First-principles data

Calculations on Ag2SiTeO6 [R3, No. 146] with MACE-MPA-0 (machine-learned potential) yield a formation enthalpy of -1.33 eV per atom.
Calculations on Zn2ZrMg [Fm-3m, No. 225] with hybrid DFT (HSE06) yield an atomic volume of 17.7 Å^3/atom.